Simulation summary

- AcHO2(100) surface in P21, slab thickness = 12.7 Å: HSE06 ionization potential 5.30 eV